Calculated properties

Q: What does r2SCAN with semicore states give for an In atom (bonded to 5 O at 2.05 to 2.20 Å) (the lower in coupling of 2 such) in amorphous InGaZnO4 of low density (5.24 g/cm³) (defect-free, quenched sample 1) (remark: such values missed their lab check, which had only other elements; a learned potential made the glass; the sign means little, as η is near 1)?
A: The ¹¹⁵In quadrupole coupling C_Q (eQV_zz/h) is 258 MHz.